First-principles data

Crystal; Symmetry; Method; Result
K2Tl3GaBr6; C2/m; r2SCAN+rVV10 shifted to the HSE06 gap; "index of refraction at 589 nm for light polarized 48° from the c-axis 2.12; n (E ∥ b, λ = 589 nm) 2.13; real part of the refractive index at 589 nm with the electric field 34° off the a axis 2.14"
KTl(HF2)2; I422; r2SCAN; "hydrogen 1s occupation number per atom 0.3; centroid of the occupied H 1s PDOS (E_VBM = 0) -6.91 eV; fluorine 2p occupation number per atom 5.6; centroid of the occupied F 2p PDOS (E_VBM = 0) -3.29 eV"
BaCoZn2Ge; P4/mmm; r2SCAN; "volume dependence of the magnetic moment, ∂ln m/∂ln V 2.77; hydrostatic bulk modulus 66.7 GPa"
Sc5Hf; C2/m; r2SCAN; bulk resistivity times mean free path along the axis where the product is largest 26.6 ×10⁻¹⁶ Ω m²